First-principles data

cubic yttrium nitride (100) on tin selenide (010) [Cmcm] by r2SCAN+rVV10 with HSE06 band edges → valence band offset of YN with respect to SnSe -0.14 eV, conduction band offset of YN with respect to SnSe 0.44 eV
F-43m ScPdSb(110) on I4/mmm RbAgO(101) by r2SCAN+rVV10 → W_sep 1.23 J/m^2, minimum distance across the interface d_min 1.92 Å, interface dipole Δ 2.84 eV
cubic neodymium hexaboride (111) on a cubic lithium (110) substrate by r2SCAN+rVV10 → W_sep 1.53 J/m^2, minimum distance across the interface d_min 2.23 Å, ΔΦ (NdB6 relative to Li) 0.93 eV
tetragonal strontium disulfide (112) on a hexagonal tungsten diselenide (0001) substrate by r2SCAN+rVV10 → W_sep 0.41 J/m^2, minimum distance across the interface d_min 2.97 Å, interface dipole Δ -0.13 eV
Be3Hf/a-Al2O3 by r2SCAN with HSE06 band edges (remark: a learned potential made the glass; doubtful) → Schottky barrier to the valence band 4.626 eV
amorphous Sn0.8Al0.2O1.9 on 4H-SiC by r2SCAN with hybrid band edges (remark: a learned potential made the glass; this method failed a lab check: barrier for electrons) → conduction band offset of Sn0.8Al0.2O1.9 with respect to 4H-SiC -1.864 eV
substitutional As at the Al(001)/Si(001) interface, on the Si site, impurity sheet density 1.69×10¹⁴ cm⁻² by r²SCAN (remark: a lone dopant may differ; an idealized interface; this method failed its lab check) → change in electron barrier height upon doping -0.10 eV
tetragonal tin (110)/tetragonal lanthanum oxybromide (001) by r2SCAN+rVV10 with HSE06 band edges (remark: this method failed a lab check: a barrier's change between two metals on one substrate) → Schottky barrier to the conduction band 2.01 eV, Schottky barrier to the valence band 3.01 eV
interface between a-GaScO3 and gallium nitride by r²SCAN (remark: a learned potential made the glass) → density of the insulating layer 4.234 g/cc, gate dielectric optical permittivity ε_opt 3.668
silicon (001) covered by zirconium monogermanide by r²SCAN → interface energy per unit area 0.80 J/m^2
interface between a-AlO1.09N0.27 and 4H-SiC by r2SCAN with hybrid band edges (remark: a learned potential made the glass; this method failed a lab check: barrier for electrons) → conduction band offset of AlO1.09N0.27 with respect to 4H-SiC 0.605 eV
cubic YPd3 (110)/cubic boron nitride (110) by r2SCAN+rVV10 with HSE06 band edges (remark: this method failed a lab check: a barrier's change between two metals on one substrate) → Schottky barrier to the conduction band 2.76 eV, Schottky barrier to the valence band 3.04 eV